Calculated properties

crystal; space group; functional; largest hopping integral in the frontier d bands [eV]; spread of the on-site energies of the frontier d orbitals [eV]; W (frontier d-orbital bandwidth) [eV]; dimensionality of the strong-hopping network
layered LiTiO₂; R3̄m, No. 166; DFT-r2SCAN; 0.463; 0.12; 2.72; 2